Calculated properties

When tetragonal CuMnAs in P4/nmm, #129 is calculated with r²SCAN+rVV10, the average volume per atom is 14.8 Å^3/atom.
We ran r²SCAN+U on the titanium ruthenium oxide TiRuO4 in P2_1/c, #14 and found that its maximum atomic magnetic moment μ_max is 1.14 μ_B, its net magnetization is 0.00 T and its energetic preference for ferromagnetism over the lowest-lying alternative ordering is -104 meV per magnetic atom.
We ran DFT (r2SCAN) on the (111) surface of cesium lithium germanide CsLiGe2 in Fd-3m, #227 (remark: may be polar) and found that its surface energy is 0.38 J m⁻².
We ran r²SCAN+U on MoFeLaSrO6 in P2_1, #4 and found that its incompressibility is 173 GPa.